Calculated properties

the aqueous cleavage of the Si-O bond of Si(CH3)3-OSi(OH)3 (a cluster model of a silylated oxide or low-k film) by H2O2 (keeping its O-O bond), 3 further explicit waters, etchant at 1 mol/L, associative path by B3LYP-D4/C-PCM (remark: this method missed its lab check) → Gibbs energy rise at 25 °C (between the two points that set ωB97M-V's barrier) 145.1 kJ/mol
aqueous cleavage of the Zn-O bond of Zn(OH)(H2O)2-OZn(OH)(H2O)2 (a cluster model of an oxide of In, Ga, Zn or Sn, such as IGZO or ITO) by water (helped by NH3), 3 additional explicit water molecules, 1 M etchant, hydrolysis by B3LYP-D4/C-PCM (remark: this method missed its lab check; the metal has fewer neighbors than in many solids, so may react far more easily than its film; the metal may hold too few waters; ωB97M-V's barriers on metals are below measured ones; forms with a further bridge, which can be much lower, were left out) → Gibbs energy rise at 25 °C (between the two points that set ωB97M-V's barrier) 70.9 kJ/mol
neutral Ga–O bond hydrolysis in Ga(OH)2(H2O)–OGa(OH)2(H2O) (Ga2O3 cluster model) in water, microsolvated by 3 additional waters, hydrolysis in pure water by B3LYP-D4/C-PCM (remark: this method missed its lab check; the metal has fewer neighbors than in many solids, so may react far more easily than its film; the metal may hold too few waters; ωB97M-V's barriers on metals are below measured ones; forms with a further bridge, which can be much lower, were left out) → Gibbs energy rise at 25 °C (between the two points that set ωB97M-V's barrier) 40.3 kJ/mol
aqueous-phase reaction of HF with SiH2(OH)-SiH3 (Si cluster model) that breaks the Si-Si bond, associative pathway, 3 additional explicit waters, etchant concentration 1 mol/L by B3LYP-D4/C-PCM (remark: this method missed its lab check) → Gibbs energy rise at 25 °C (between the two points that set ωB97M-V's barrier) 99.1 kJ/mol
the aqueous cleavage of the Si-N bond of Si(NHSiH3)3-NH2 (a cluster model of silicon nitride) by water (helped by ethylenediamine), 3 further explicit waters, etchant at 1 mol/L, associative path by B3LYP-D4/C-PCM (remark: this method missed its lab check; ωB97M-V's Si-N barriers are far below those from measured etch rates) → Gibbs energy rise at 25 °C (between the two points that set ωB97M-V's barrier) 75.1 kJ/mol
the aqueous cleavage of the Si-Si bond of Si(SiH3)F2-SiH3 (a cluster model of silicon) by two HF, 3 further explicit waters, etchant at 1 mol/L, its parts already together, associative path by B3LYP-D4/C-PCM (remark: this method missed its lab check) → Gibbs energy rise at 25 °C (between the two points that set ωB97M-V's barrier) 114.1 kJ/mol
the aqueous cleavage of the Si-O bond of Si(OH)2F-OSi(OH)3 (a cluster model of SiO2) by F⁻ with NH4⁺, 3 further explicit waters, etchant at 1 mol/L, its parts already together, associative path by B3LYP-D4/C-PCM (remark: this method missed its lab check) → Gibbs energy rise at 25 °C (between the two points that set ωB97M-V's barrier) 49.9 kJ/mol
Si-Si oxidation in the SiH2(OH)-Si(SiH3)3 silicon cluster model by H2O2(aq), extra explicit H2O: 3, etchant: 1 mol/L, reaction type: multistep oxidation by B3LYP-D4/C-PCM (remark: this method missed its lab check) → Gibbs energy rise at 25 °C (between the two points that set ωB97M-V's barrier) 77.6 kJ/mol
the aqueous oxidation of the Si-H bond of Si(BH3⁻)(SiH3)(OH)-H (a cluster model of silicon with boron) by HO2⁻, 3 further explicit waters, etchant at 1 mol/L, multistep oxidation by B3LYP-D4/C-PCM (remark: this method missed its lab check; continuum solvation is poor at so high a charge) → Gibbs energy rise at 25 °C (between the two points that set ωB97M-V's barrier) 93.4 kJ/mol
aq. HO2⁻ oxidation of In(OH)2(H2O)-AsH2 (In-As bond, cluster model for InAs), extra explicit H2O: 3, etchant: 1 mol/L, reaction type: multistep oxidation by B3LYP-D4/C-PCM (remark: this method missed its lab check; the metal has fewer neighbors than in many solids, so may react far more easily than its film; the metal may hold too few waters; ωB97M-V's barriers on metals are below measured ones) → Gibbs energy rise at 25 °C (between the two points that set ωB97M-V's barrier) 85.5 kJ/mol
oxidative attack of H2O2 in water on the Si–Si bond of SiH2-Si at a (100)-type edge of the hydrogen-terminated Si10 cage model of silicon, extra explicit H2O: 3, etchant: 1 mol/L, reaction type: multistep oxidation by B3LYP-D4/C-PCM (remark: this method missed its lab check; a lower path may exist) → Gibbs energy rise at 25 °C (between the two points that set ωB97M-V's barrier) 141.8 kJ/mol
aqueous cleavage of the Ge-S bond of Ge(OH)3-SGeH3 (a cluster model of sulfur-passivated germanium) by H2O2 (keeping its O-O bond), associative pathway, 3 additional explicit waters, etchant concentration 1 mol/L by B3LYP-D4/C-PCM (remark: this method missed its lab check) → Gibbs energy rise at 25 °C (between the two points that set ωB97M-V's barrier) 101.2 kJ/mol
breaking of the Si-N bond in a cluster model of SiCN, Si(CH3)(NH2)2-NHSiH3, on reaction with HF2⁻ in the aqueous phase, associative pathway, 3 additional explicit waters, etchant concentration 1 mol/L by B3LYP-D4/C-PCM (remark: this method missed its lab check; probably overstates the barrier, as another protonated group would leave first; ωB97M-V's Si-N barriers are far below those from measured etch rates) → Gibbs energy rise at 25 °C (between the two points that set ωB97M-V's barrier) 64.9 kJ/mol
aqueous cleavage of the Si-N bond of Si(NH2)2-NH in the ring Si(NH2)2NH(SiH2NH)2 (a cluster model of silicon nitride) by F⁻, associative pathway, 3 additional explicit waters, etchant concentration 1 mol/L by B3LYP-D4/C-PCM (remark: this method missed its lab check; ωB97M-V's Si-N barriers are far below those from measured etch rates) → Gibbs energy rise at 25 °C (between the two points that set ωB97M-V's barrier) 89.8 kJ/mol
breaking of the Ga-O bond in a cluster model of Ga2O3, GaF2(H2O)-OGa(OH)2(H2O), on reaction with HF2⁻ in the aqueous phase, 1 M etchant, 3 more waters treated explicitly, bond from the metal to the incoming group forms first by B3LYP-D4/C-PCM (remark: this method missed its lab check; the metal has fewer neighbors than in many solids, so may react far more easily than its film; the metal may hold too few waters; ωB97M-V's barriers on metals are below measured ones; forms with a further bridge, which can be much lower, were left out) → Gibbs energy rise at 25 °C (between the two points that set ωB97M-V's barrier) 24.3 kJ/mol
breaking of the Si-O bond in a cluster model of SiO2, SiF3-OSi(OH)2F, on reaction with HF2⁻ in the aqueous phase, associative pathway, 3 additional explicit waters, etchant concentration 1 mol/L by B3LYP-D4/C-PCM (remark: this method missed its lab check) → Gibbs energy rise at 25 °C (between the two points that set ωB97M-V's barrier) 28.9 kJ/mol
aqueous cleavage of the Si-O bond of SiF2-O in the ring SiF2O(SiH2O)4 (a cluster model of SiO2) by F⁻, associative pathway, 3 additional explicit waters, etchant concentration 1 mol/L by B3LYP-D4/C-PCM (remark: this method missed its lab check) → Gibbs energy rise at 25 °C (between the two points that set ωB97M-V's barrier) 50.8 kJ/mol
cleavage of the Si–H bond in the silicon cluster model SiH(SiH3)2–H by HF in aqueous solution, associative pathway, 3 additional explicit waters, etchant concentration 1 mol/L by B3LYP-D4/C-PCM (remark: this method missed its lab check) → Gibbs energy rise at 25 °C (between the two points that set ωB97M-V's barrier) 98.0 kJ/mol
breaking of the germanium-germanium bond in GeH2(GeH3)-GeH3 (a molecular model of germanium) by liquid water, 3 additional explicit water molecules, pure water, direct pathway without an adduct by B3LYP-D4/C-PCM (remark: this method missed its lab check; rough, as its top isn't a saddle; ωB97M-V's barriers for Ge and SiGe are far above those from measured etch rates) → Gibbs energy rise at 25 °C (between the two points that set ωB97M-V's barrier) 177.2 kJ/mol
the aqueous cleavage of the Si-Si bond of Si(SiH3)2(OH)-SiH3 (a cluster model of silicon) by water (helped by H3PO4), 3 further explicit waters, etchant at 1 mol/L, direct path with no adduct by B3LYP-D4/C-PCM (remark: this method missed its lab check) → Gibbs energy rise at 25 °C (between the two points that set ωB97M-V's barrier) 125.0 kJ/mol
aqueous cleavage of the Hf-N bond of Hf(NH2)3-NHHf(NH2)3 (a cluster model of a nitrogen-rich nitride of Hf) by HF with H3O⁺, route starting with metal binding of the new group, in 1 M pre-associated etchant with 3 extra explicit solvent waters by B3LYP-D4/C-PCM (remark: this method missed its lab check; the metal has fewer neighbors than in many solids, so may react far more easily than its film; the metal may hold too few waters; ωB97M-V's barriers on metals are below measured ones; forms with a further bridge, which can be much lower, were left out) → Gibbs energy rise at 25 °C (between the two points that set ωB97M-V's barrier) 36.2 kJ/mol
HfO2 etching by aqueous HF2⁻ plus NH4⁺ (cluster Hf(OH)3-OHf(OH)3, Hf-O bond broken), route starting with metal binding of the new group, in 1 M pre-associated etchant with 3 extra explicit solvent waters by B3LYP-D4/C-PCM (remark: this method missed its lab check; the metal has fewer neighbors than in many solids, so may react far more easily than its film; the metal may hold too few waters; ωB97M-V's barriers on metals are below measured ones; forms with a further bridge, which can be much lower, were left out) → Gibbs energy rise at 25 °C (between the two points that set ωB97M-V's barrier) 71.0 kJ/mol
the aqueous cleavage of the Ga-P bond of Ga(OH)2(H2O)-PH2 (a cluster model of GaP) by HBr, 3 further explicit waters, etchant at 1 mol/L, its parts already together, a path on which the metal first binds the new group by B3LYP-D4/C-PCM (remark: this method missed its lab check; the metal has fewer neighbors than in many solids, so may react far more easily than its film; the metal may hold too few waters; ωB97M-V's barriers on metals are below measured ones) → Gibbs energy rise at 25 °C (between the two points that set ωB97M-V's barrier) 63.1 kJ/mol
Si(OH)3-NHSiH3 + NH3 reaction in water (Si–N bond breaking, silicon nitride cluster model), associative pathway, 3 additional explicit waters, etchant concentration 1 mol/L by B3LYP-D4/C-PCM (remark: this method missed its lab check; ωB97M-V's Si-N barriers are far below those from measured etch rates) → Gibbs energy rise at 25 °C (between the two points that set ωB97M-V's barrier) 101.9 kJ/mol